Calculated properties

We ran HSE06 on tetragonal Al$_3$RuNi$_5$Te (No. 129) and found that its ΔE$_f$ is -0.52 eV atom⁻¹.

When triclinic MoHf$_3$O$_9$ (No. 2) is calculated with r2SCAN, the G-modulus is 65 GPa and the E-modulus is 167 GPa.

When cubic Sn$_{13}$Ru$_4$Sr$_3$ (No. 223) is calculated with r2SCAN, the G-modulus is 36 GPa and the E-modulus is 93 GPa.

When trigonal Sr$_3$Te$_2$S (No. 164) is calculated with the study of doping limits (r2SCAN+rVV10, against HSE06's band edges), the lowest Fermi level attainable by p-type doping, referenced to the VBM is -0.47 eV, the n-type Fermi-level pinning position below the conduction band edge is -1.31 eV and the higher of the two doping limits, each measured into the gap from its band edge is -0.47 eV.

We ran r2SCAN+rVV10 on the (111) surface of Pm2Sn2O7 (Fd-3m) and found that its surface energy is 1.62 J m-2.

When the cubic NbSc$_3$P$_4$(100) surface (No. 221) (slab: large) is calculated with RPBE, the O adsorption energy (RPBE) is -0.32 eV.

When trigonal Ni$_8$O$_9$ (No. 162) is calculated with r2SCAN+U (remark: the magnetic order is undecided), the magnetic moment per atom is 0.59 μB/atom.

When triclinic In$_3$Sc$_7$S$_{12}$ (No. 2) is calculated with r2SCAN+rVV10, the B$_0$ is 45 GPa.

We ran r2SCAN on the (20-21) surface of GeSi7C8 (P63mc) (remark: may be polar) and found that its surface energy is 3.27 J m-2.

When the cubic Al$_2$CuRh(111) surface (No. 225) is calculated with r2SCAN, the surface energy is 1.58 J m-2.

We ran r2SCAN+rVV10 on the hexagonal BeZnMgTe$_3$(11$\bar{2}$1) surface (No. 169) (remark: perhaps lowered by a distortion) and found that its surface energy is 0.51 J m-2.

When the (0001) surface of LiHf2ZrSe6 (P-31m) is calculated with r2SCAN, the surface energy is 0.17 J m-2.

When orthorhombic Au$_{17}$Ag$_9$Te (No. 44) is calculated with r2SCAN, the V/N is 17.8 Å^3/atom.

When hexagonal ScCsTe$_2$ (No. 194) is calculated with r2SCAN+rVV10, the magnetic moment per atom is 0.00 μB/atom.

When monoclinic NaRbTeO$_3$ (No. 14) is calculated with r2SCAN+rVV10, the interband spacing to the next-higher band at the electron band edge is 0.25 eV, the minimum VB1–VB2 splitting over states near the VBM is 0.03 eV, the hole effective mass in the lightest direction is 2.01 m_0, the effective hole mass m$_h$* along the direction of largest mass is 3.04 m_0, the absolute VBM offset between spin channels is 0.00 eV and the splitting between the top two valence bands at the VBM is 0.34 eV.

When In7AsP6 (R3) is calculated with DD-RSH-CAM with spin-orbit coupling, the theoretical DD-RSH-CAM E$_g$(min. direct) − E$_g$(fundamental) is 0.00 eV.

When cubic ordered ZnSe$_{0.25}$S$_{0.75}$ (No. 215) is calculated with r2SCAN+rVV10, the V/N is 20.1 Å^3/atom.

We ran RPBE on PtTe (R-3m) (remark: on (0001)) and found that its RPBE potential of zero charge U$_{PZC}$ is -0.27 V and its electrochemical double layer capacitance per unit area at the RPBE level is 13.8 μF/cm².

When 2H-BaNiO3 (P63/mmc) is calculated with r2SCAN, the G-modulus is 29 GPa and the E-modulus is 80 GPa.

We ran r2SCAN, from the Fermi surface on RaAl4 (I4/mmm) and found that its ⟨ħω_p⟩ is 3.62 eV.

We ran r2SCAN on the (110) surface of TcGe (P213) and found that its workfunction is 4.84 eV.

We ran r2SCAN on the rhombohedral BeRu$_7$Ti$_6$(10$\bar{1}$1) surface (No. 148) and found that its workfunction is 4.03 eV.

We ran the study of doping limits (r2SCAN+rVV10, against HSE06's band edges) on trigonal silver(I) iodide (AgI) (No. 164) and found that its lowest Fermi level attainable by p-type doping, referenced to the VBM is -0.03 eV and its n-type Fermi-level pinning position below the conduction band edge is 0.98 eV.

We ran r2SCAN on the marcasite-type ruthenium diantimonide(101) surface and found that its workfunction is 4.68 eV.

When rhombohedral ZrCeSr$_2$O$_6$ (No. 146) is calculated with r2SCAN, the stabilization energy due to electron self-trapping is 0.86 eV, the self-trapped electron level depth is 1.65 eV and the electron self-trapping energy at a metal or metalloid site is 0.86 eV.

We ran r2SCAN+D4 on rhombohedral ScSb$_4$Te$_2$ (No. 166) and found that its crystallographic density D$_x$ is 6.09 g/cm^3, its energy relative to competing phases is 28 meV atom⁻¹ and its total DOS at the Fermi energy is 0.34 per eV per atom.

We ran r2SCAN+rVV10 on trigonal AlSi$_{12}$C$_{12}$NH (No. 156) and found that its ΔE$_f$ is -0.40 eV atom⁻¹.

When TaW2Si (P4/nmm) is calculated with r2SCAN, the ΔE$_f$ is -0.15 eV atom⁻¹.

When monoclinic Zr$_9$N$_{11}$ (No. 10) (compare: mixture) is calculated with LDA, the theoretical LDA band gap is 0.00 eV.

We ran r2SCAN+rVV10 on Hf11LiRb3Te24 (#2) and found that its B$_0$ is 26 GPa.

When K2Pb2O3 (I213) is calculated with HSE06, the theoretical bandgap energy is 2.26 eV.

We ran r2SCAN+U on tetragonal Mn$_4$Li$_3$O$_8$ (No. 96) and found that its ΔE$_f$ is -2.07 eV atom⁻¹.